Computed values

rock-salt GaTe (Fm-3m); SCAN; electronic density of states near the Fermi level (within about 0.2 eV) 0.368 states/eV per atom; mean carrier speed at the Fermi energy 12.37 10⁵ m/s
AsCaPt2 (I-42d); HSE06; electronic density of states near the Fermi level (within about 0.2 eV) 0.203 states/eV per atom